At the DFT (PBEsol) level, cubic ZnTi$_3$ (Pm$\bar{3}$m, #221) (on the lattice of Ti3Au) (remark: doubtful) shows a density of states at the Fermi level of 1.043 states/eV per atom.